Simulation summary

Within r²SCAN, tetragonal LaNiGe (space group I41md, No. 109) is found to have a volume per atom of 21.1 Å^3/atom.
Within r²SCAN, tetragonal La32CTe23 (space group I-4, No. 82) is found to have a volume per atom of 31.7 Å^3/atom.
Within r²SCAN+rVV10, tetragonal Zr7Ni8Sn4Sb4 (space group I-4m2, No. 119) is found to have a calculated band-gap energy of 0.63 eV.
The (001) facet of triclinic Th2U2Hf5P10 (space group P-1, No. 2) was studied in r²SCAN, where its specific surface energy equals 1.35 J/m2.
Within r²SCAN, the (21-31) surface of W2C (space group P-31m) is found to have a specific surface energy of 2.97 J/m2.
Within HSE, orthorhombic AlTi4Ge2AsO16 (space group Pmma, No. 51) is found to have a calculated band-gap energy of 2.79 eV.
Within r²SCAN, cubic LiBa2OsO6 (space group Fm-3m, No. 225) is found to have a crystallographic density Dx of 7.09 g/cm3, a formation energy with respect to competing phases of -70 meV atom⁻¹ and an E_coh of 5.31 eV per atom.
Within r²SCAN+rVV10, the (112) surface of RbSiF5 (space group Cm) is found to have a specific surface energy of 0.14 J/m2.
Within r²SCAN, a neutral Se vacancy in Li7BiSe2 (space group Immm) is found to have a total magnetic moment change ΔM upon vacancy formation of 0.00 μ_B.
CsSc3Te4 (space group R-3m) was studied in r²SCAN+rVV10, where its volume per atom equals 30.0 Å^3/atom.
rhombohedral KBiS2 (space group R-3m, No. 166) was studied in rev-vdW-DF2, where its ΔEf equals -0.88 eV per atom.
orthorhombic Ti3SnO8 (space group Cmmm, No. 65) was studied in r²SCAN+U, where its rigidity modulus equals 113 GPa and its E-modulus equals 292 GPa.